First-principles data

[RPBE//rev-vdW-DF2] elementary step cyclo[CH(SiCl)CHCHCHCH]_ads → Cp_ads + SiCl_ads at the silicon-terminated NiSi2(111) surface: E_a from the adsorbed reactant = 0.59 eV
[rev-vdW-DF2] decomposition of adsorbed Al(CH2CHCH2)(C2H5)2 to adsorbed Al(C2H5)2 and adsorbed CH2CHCH2 on Al/Rh-terminated RhAl(110) (remark: this method missed its lab check): E_a from the adsorbed reactant = 0.23 eV, saddle-point energy with respect to the gaseous reactant = -2.13 eV
[RPBE//rev-vdW-DF2] C2H5* dissociation to CH3* and CH2* on the Si termination of ZrSi2(021) (c < a < b setting): E_a from the adsorbed reactant = 2.32 eV
[r2SCAN+rVV10//rev-vdW-DF2] cleavage of chlorine from surface-bound MoO2Cl2, with MoO2Cl and Cl both staying adsorbed, on tetragonal MoSi2(112) terminated by silicon (remark: the same calculation in rev-vdW-DF2 missed its lab check; the top lies below the separated reactants or products): E_a from the adsorbed reactant = -0.02 eV, saddle-point energy with respect to the gaseous reactant = -3.27 eV
[RPBE//rev-vdW-DF2] Mo(NH)F6* → Mo(HF)NF5* on the Mo/N-terminated β-Mo2N(001) surface (remark: a reactant or product has no intact minimum; further bonds break past the saddle): E_a from the adsorbed reactant = 0.81 eV
[RPBE//rev-vdW-DF2] reaction Me-amd* → CH3CNCH3* + CH3N* on Si-terminated MnP-type RhSi(011) (axes b < a < c), Me-amd: N,N'-dimethylacetamidinate: E_a from the adsorbed reactant = 1.43 eV
[optB88-vdW//rev-vdW-DF2] detachment of the C(CH2)CHCHCHCHCH ring from Mo(cyclo[C(CH2)CHCHCHCHCH])* on Mo(110), with both the ring and Mo remaining adsorbed (remark: the same calculation in rev-vdW-DF2 missed its lab check): E_a from the adsorbed reactant = 0.61 eV
[r2SCAN+rVV10//rev-vdW-DF2] dissociation of adsorbed CH3CH(CH3)OH into adsorbed CH3CH(CH3)O and H on Rh(111) (remark: the same calculation in rev-vdW-DF2 missed its lab check; the slab's lower magnetic state isn't used): E_a from the adsorbed reactant = 0.83 eV, saddle-point energy with respect to the gaseous reactant = -0.20 eV